First-principles data

Compound; Space group; Method; Result
FeS6F2; P-1; HSE06; computed direct band gap 2.43 eV
ScMoC2; P63/mmc; r2SCAN; "Re εr at 633 nm wavelength 10; imaginary part of the dielectric constant at a wavelength of 633 nm 16"
MgTi4Ru5; P4/mmm; r2SCAN; "mean Bader basin volume V_Bader of Mg 5.3 Å3; mean Bader basin volume V_Bader of Ti 9.1 Å3; mean Bader basin volume V_Bader of Ru 20.8 Å3"
Ca5AgGa2; I4/mcm; r2SCAN; "width of the hyperbolic region 0.00 eV; average interband contribution to Im(ε) in the 800–2500 nm range 34"
AcMnGeO5; C2/c; r2SCAN+U shifted to the HSE06 gap; "index of refraction at 589 nm approximately perpendicular to the bc-plane 1.88; b-axis refractive index at 589 nm 1.99; refractive index (589 nm, 6° from c) 2.09"
TiAuZnAl; Pmmm; r2SCAN; magnitude of the Ti spin magnetic moment with spin-orbit coupling 0.53 μ_B
C5H6N10O; P-1; r2SCAN+rVV10; "N 2p PDOS per atom integrated over occupied states 3.5; N 2p-band center vs. VBM (occupied states) -5.15 eV"
PdAu14Sn; Amm2; r2SCAN; N(EF) 0.29 per eV per atom
C15H14Br2O4; P-1; r2SCAN+rVV10; me* 17.00 mₑ
NiCoMnTe3; P21/m; r2SCAN+rVV10; "mean Bader basin volume V_Bader of Ni 12.5 Å3; mean Bader basin volume V_Bader of Co 13.5 Å3; mean Bader basin volume V_Bader of Mn 12.1 Å3; mean Bader basin volume V_Bader of Te 32.3 Å3"
triiron silicide; Pm-3m; r2SCAN; "Re εr at 633 nm wavelength -5.8; imaginary part of the dielectric constant at a wavelength of 633 nm 32"
YAg3Sc2Te6; C2/m; r2SCAN+rVV10; "second-order elastic constant C11 96.8 GPa; second-order elastic constant C12 37.8 GPa; second-order elastic constant C13 43.2 GPa; second-order elastic constant C22 94.4 GPa; second-order elastic constant C23 42.3 GPa; second-order elastic constant C33 78.2 GPa"